DFT results

cubic BAs in F-43m
functional: an optimally tuned hybrid (PBE-based)
tuned short-range Fock exchange fraction α: 24.1 %
Wannier spread Ω of the orbital used for tuning: 2.79 Å²

rock-salt CaTe
functional: an optimally tuned hybrid (PBE-based)
tuned short-range Fock exchange fraction α: 39.8 %
Wannier spread Ω of the orbital used for tuning: 2.99 Å²